Calculated properties

At the r²SCAN+rVV10 level, EuHgSn<sub>2</sub>P<sub>2</sub> (P-3m1, #164) (remark: the magnetic order is undecided) shows a net magnetization of 1.17 μB per atom. According to r2SCAN, CsCuCl2 (I4/mcm) has a net magnetization of 0.00 μB per atom. According to r2SCAN, beta-HfNBr has a net magnetization of 0.00 μB per atom. At the r²SCAN+U level, Sm<sub>2</sub>LuMnO<sub>6</sub> (P2<sub>1</sub>/c, #14) (remark: 4f moments left out) shows a net magnetization of 0.00 μB per atom. At the r2SCAN level, ZrTiSi (P4/nmm, #129) (remark: the magnetic order is undecided) shows a net magnetization of 0.00 μB per atom. At the r2SCAN level, Ru<sub>2</sub>O<sub>5</sub> (P4<sub>2</sub>/mnm, #136) shows a net magnetization of 0.00 μB per atom. At the r2SCAN level, YCuSe<sub>2</sub> (P3m1, #156) shows a net magnetization of 0.00 μB per atom. At the HSE06 level, Li4MgO3 (P2/c) shows a net magnetization of 0.00 μB per atom. At the HSE06 level, rutile PdF<sub>2</sub> (P4<sub>2</sub>/mnm, #136) shows a net magnetization of 0.00 μB per atom. At the r2SCAN level, TaWGaB<sub>2</sub> (Pmmn, #59) shows a net magnetization of 0.00 μB per atom. At the HSE06 level, NaSr<sub>2</sub>AsO<sub>4</sub> (Pmn2<sub>1</sub>, #31) shows a net magnetization of 0.00 μB per atom. At the r2SCAN level, CaGe<sub>4</sub> (P-3m1, #164) shows a net magnetization of 0.00 μB per atom.